crystal  symmetry  functional  remark  formation energy [eV/atom]
orthorhombic SiCN2  Pmn21  rev-vdW-DF2  -  -0.10
rhombohedral Mg2Ni3As (magnesium nickel arsenide)  R-3m  DFT (PBEsol)  -  -0.40
monoclinic AlNi2Cu5 intermetallic  C2/m  DFT (PBEsol)  -  -0.14
cubic Ga2Al2PAs3  F-43m  PET-OMAD-S (machine-learned potential)  -  -0.39
MgZnGaAl2  I4mm  DFT (LDA)  doubtful: it includes the strain energy of another functional's geometry  -0.05
orthorhombic C2As2Te3  Pnma  hybrid DFT (HSE06)  doubtful: it includes the strain energy of another functional's geometry  1.04
tetragonal Zr2SiGeO8  I-4m2  DFT (r2SCAN)  -  -3.14
tetragonal Cs3TaO4 (cesium tantalum oxide)  I-42m  hybrid DFT (HSE06)  -  -2.26
rhombohedral RuPt2AgAu4 intermetallic  R-3m  DFT (r2SCAN)  -  0.18
trigonal Cr3Ta3C2N4  P3m1  DFT (r2SCAN)  -  -0.64
trigonal ZrSn3Se8 (zirconium tin selenide)  P-3m1  PET-OMat-S+D3(BJ) (machine-learned potential)  -  -0.58
tetragonal NaCdSi (sodium cadmium silicide)  P4/nmm  DFT (LDA)  -  0.10
SrCaAg2O4  C2/m  SevenNet-0+D3(BJ) (machine-learned potential)  -  -1.58
tetragonal Ti2Ni2In intermetallic  P4/mbm  MACE-MPA-0 (machine-learned potential)  -  -0.41
rhombohedral AgIn4I5 (silver indium iodide)  R-3m  LAK  doubtful: it includes the strain energy of another functional's geometry  -0.72
HfW2TaC4  C2/m  DFT (PBEsol)  -  -0.40